{"compound": "hexagonal InS", "space_group": "P6̄m2", "system": "in the unit cell of InSe", "method": "PET-OMat-S+D3(BJ) (machine-learned potential)", "compression modulus [GPa]": 14}
{"compound": "orthorhombic ZrYNO₂", "space_group": "Pmma", "method": "MACE-MPA-0 (machine-learned potential)", "V/N [A^3/atom]": 14.3}
{"compound": "CuAu-ordered Ga₀.₅Al₀.₅As", "system": "-1% uniaxial deformation along [001]", "method": "LDA", "V/N [A^3/atom]": 22.2}
{"compound": "orthorhombic CaLi₄B₂O₆", "space_group": "Pnnm", "system": "-1.5% (100) biaxial strain", "method": "HSE06@PBE", "calculated band-gap energy [eV]": 6.57}
{"compound": "tetragonal In₂KCSb", "space_group": "P4mm", "method": "r²SCAN", "crystal density [g/cm3]": 4.733, "mean nearest-neighbour distance [Å]": 2.590, "a-axis lattice constant [Å]": 4.604, "lattice parameter c [Å]": 6.663, "mean Sb-site bond distance (CN = 4) [Å]": 2.952}
{"compound": "tetragonal CPb₃", "space_group": "P4̄m2", "method": "GGA-PBEsol", "ΔEf [eV atom⁻¹]": 0.88}
{"compound": "rhombohedral PbAs₂Se₂Te₂", "space_group": "R3̄m", "method": "PBE+rVV10L", "V/N [A^3/atom]": 27.3}
{"compound": "tetragonal Zn₂AsH", "space_group": "P4/mmm", "method": "PET-OMAD-S (machine-learned potential)", "remark": "without LO-TO splitting", "highest-frequency Γ mode without LO–TO splitting [cm-1]": 645}
{"compound": "hexagonal NbNaO₂", "space_group": "P6̄m2", "method": "GGA-PBE", "near-Fermi-level density of states (DOS, window half-width ≈ 0.4 eV) [states/eV per atom]": 0.546, "total energy with respect to the P63/mmc-ordered phase [meV/atom]": 594.5}
{"compound": "trigonal ReTaS₃Se", "space_group": "P3m1", "method": "LDA", "ΔEf [eV atom⁻¹]": -0.87}
{"compound": "MnSnTa2O8", "space_group": "C2/m", "system": "+2.4% biaxial strain in the (100) plane", "method": "B3LYP", "magnetic moment [μB/atom]": 0.42}
{"compound": "monoclinic ordered Ba₀.₅Sr₀.₅TiO₃", "space_group": "Pm", "system": "-3% uniaxial deformation along [100]", "method": "GGA-PBE", "remark": "doubtful", "average electron effective mass [m_e]": 0.64}
{"compound": "rhombohedral ordered Zr₀.₅Ti₀.₅Se₂", "space_group": "R3̄m", "method": "r²SCAN+rVV10", "near-Fermi-level density of states (DOS, window half-width ≈ 0.2 eV) [states/eV per atom]": 0.455}
{"compound": "Rb2VCS", "space_group": "P-6m2", "method": "GGA-PBEsol", "near-Fermi-level density of states (DOS, window half-width ≈ 0.2 eV) [states/eV per atom]": 0.614, "electron spin polarization in an energy window around EF [%]": 55.60, "largest local spin magnetic moment μ_spin [μ_B]": 1.100}
{"compound": "PbRu2SnO6", "space_group": "P4/mmm", "method": "r²SCAN", "ΔEf [eV atom⁻¹]": -1.02}
{"compound": "Ta3VO10", "space_group": "Pm", "system": "+1.5% biaxial strain in the (001) plane", "method": "PET-MAD-S 1.6 (machine-learned potential)", "E_strain [meV/atom]": 4.460, "mean in-plane normal stress in the tension-positive convention [GPa]": 3.427}